Simulation summary

transition-state theory on r²SCAN+rVV10 (no better than guessing on published processes) run on bare TiN(100) versus amorphous SiO2 with 4.1 OH per nm², initial uptake of tetrakis(dimethylamido)molybdenum after the inhibitor butanethiol (100 Pa; a layer with a one-molecule gap in each cell wherever it stays), precursor supplied at 10 Pa (remark: this method missed its lab check on sticking probabilities; first steps on ideal surfaces, not a film's selectivity; one patch of a glass that a learned potential made; the slab has a lower form; this approach missed its lab check on selectivity; uptake on SiO2 may be too high; uptake on TiN(100) is rough) finished: log₁₀(r(TiN(100))/r(SiO2)), T = 150 °C = -48.4, log₁₀(r(TiN(100))/r(SiO2)), T = 250 °C = -41.2, log₁₀(r(TiN(100))/r(SiO2)), T = 350 °C = -36.3